First-principles data

When the reaction Al(CH3)2(Cp)* → Al(CH3)(Cp)* + CH3* on Al-terminated D023-ZrAl3(110) is calculated with rev-vdW-DF2 (remark: the saddle has no imaginary mode on a rigid slab), the Al-C separation at the saddle point for the dissociating bond is 2.35 angstrom, the net Bader charge of the adsorbate at the transition state is -1.17 e and the ZPVE correction to the forward barrier height is -0.01 eV.